First-principles data

When Rb2PdH4 [P42/mnm, no. 136] is calculated with mBEEF, the formation energy is -0.39 eV/atom. We ran PET-OMat-S (machine-learned potential) on Ba7Tl12Zn2S14 [P1, no. 1] (middle dopant pair) (remark: doubtful: it includes the strain energy of another functional's geometry) and found that its interaction energy of the pair (negative for attraction) is -0.344 eV. We ran MACE-MPA-0 (machine-learned potential) on Ta_Zn in ilmenite zinc metastannate (site fraction 1/8) and found that its substitution energy is -2.22 eV. We ran DFT-PBEsol on La3Al2Ga2 [Immm, no. 71] and found that its longitudinal speed of sound in a polycrystal is 3.881 km/s, its transverse speed of sound in a polycrystal is 2.032 km/s and its elastic Debye temperature is 228.4 K. When Si_N (3-fold site) in SrN6 [Fddd, no. 70] (site fraction 1/36) is calculated with DD-RSH-CAM (remark: doubtful), the theoretical widest gap near the Fermi level is 3.173 eV. When neutral V_W in Nb2WCo9 [P4/mmm, no. 123] (48-atom supercell) is calculated with DFT-r2SCAN (remark: doubtful: the average over energy may be far from the value at the Fermi level itself, and can even change the other way), the density of states within about 0.4 eV of the Fermi level is 0.958 states/eV per atom. When TaFe4Al3 [P4/mmm, no. 123] is calculated with DFT-r2SCAN, the formation energy is -0.14 eV/atom. We ran DFT-HSE06 on the (10-10) surface of Mn3Sn [P63/mmc] (13.9 Å film) and found that its theoretical band gap is 0.00 eV. When the (010) surface of CaMg3Zn [P21/m] (6.4 Å film) is calculated with DFT-r2SCAN, the theoretical band gap is 0.00 eV. We ran DFT-PBEsol on the (11-20) surface of MgPbSnSe3 [P3m1] (4.1 Å film) and found that its ionization energy is 5.13 eV. We ran HISS on the (110) surface of Sr2RuH6 [Fm-3m] (10.6 Å film) and found that its theoretical band gap is 3.51 eV. When CaIrGaSn [Cmc21, no. 36] is calculated with DFT-r2SCAN, the formation energy is -0.65 eV/atom. We ran DFT-PBEsol on Zr3N [R-3c, no. 167] (remark: without LO-TO splitting) and found that its highest zone-center phonon frequency is 517 cm-1. We ran DFT-PBEsol on neutral V_Rh (site 3 of 3) in La2MnRh4Ge3 [P-4m2, no. 115] (30-atom supercell) (remark: not the ground state) and found that its density of states within about 0.4 eV of the Fermi level is 0.627 states/eV per atom, its spin polarisation near the Fermi level is -11.43 %, its net spin moment of the cell is 10.94 μB and its largest spin moment on one atom is 3.537 μB. When F_Si (site 2 of 3) in open-framework silicon (Si24) (site fraction 1/36) is calculated with DFT-r2SCAN, the substitution energy is -0.95 eV. When SrNi12B6 [R-3m, no. 166] is calculated with optB88-vdW, the density of states within about 0.4 eV of the Fermi level is 0.505 states/eV per atom.